First-principles data

MoS2, sheet, +4.5% biaxial strain in its plane; revTPSS; lowest optical-branch frequency at the BZ center (negative for an imaginary mode): 267.1 cm⁻¹
NiBr<sub>2</sub> (nickel(II) bromide), sheet; PBEsol; largest atomic spin magnetic moment: 1.384 Bohr magnetons